crystal; symmetry; case; experiment; theory; remark; result
tetragonal YMn2Ga2C; P4/mmm, no. 123; -3% uniaxial strain along [100], other dimensions held; -; HSE06; without LO-TO splitting; top optical phonon 619 cm⁻¹
rhombohedral Pb3SnSTe3; R3m, no. 160; -1% uniaxial strain along [0001]; -; PET-OMAD-S (machine-learned potential); -; volume 30.7 Å³ per atom
monoclinic Ag2HgSnS3Te; Cm, no. 8; -; -; PBEsol; -; lowest optical phonon at the zone centre (negative if imaginary) 22.74 cm⁻¹
GdCoSi3; Fmm2; -; -; HSE06; -; calculated band gap 0.00 eV
tetragonal RhCu2Al3; P4/mmm, no. 123; -; -; PET-OMat-S (machine-learned potential); -; "shear modulus (Hill average) 35.76 GPa; Young's modulus (Hill average) 98.74 GPa; elastic constant C11 146.7 GPa; elastic constant C12 140.4 GPa; elastic constant C13 117.7 GPa; elastic constant C33 197.4 GPa"
orthorhombic Ga2AlAsP4; Amm2, no. 38; -; -; PBEsol; -; "density of states within about 0.2 eV of the Fermi level 0.201 states/eV per atom; shear modulus (Hill average) 14.97 GPa; Young's modulus (Hill average) 40.79 GPa; Poisson's ratio (Hill average) 0.362; longitudinal speed of sound in a polycrystal 4.346 km/s; transverse speed of sound in a polycrystal 2.021 km/s"
monoclinic Cd2Sn2AsP2Sb; C2, no. 5; -; -; optB86b-vdW; -; calculated band gap 0.00 eV
rhombohedral tin diselenide (SnSe2); R-3m, no. 166; on the lattice of ZrSe2; unstrained SnSe2 (CdI2 type, P-3m1): smallest direct gap = 1.97 eV (single crystal, 77 K, allowed direct transitions, optical absorption edge); r2SCAN; -; calculated smallest direct gap 0.846 eV